DFT results

- Lu2FeGaC (space group P4/mmm): hybrid DFT (HSE06) volume 17 Å³ per atom
- PtMn₂Cr (space group No. 225): PET-OMat-S (machine-learned potential) volume 14 Å³ per atom
- tialite (dialuminium titanium pentaoxide): TASK electron effective mass 2.59 electron masses
- C₃₀H₁₈ (space group No. 14): DFT (LDA) calculated smallest direct gap 2.520 eV